(10-11)[1-210] symmetric tilt grain boundary in AlB2-type TiB2 by LAK + Landauer transport (remark: the same calculation in r2SCAN missed its lab check on pure metals' clean boundaries) -> resistance-area product 1.85 fΩ m², 1 − T̄ (T̄ = mean electron transmission probability) 38.7 %, Landauer conductance per unit area 0.2099 ×10¹⁵ S/m²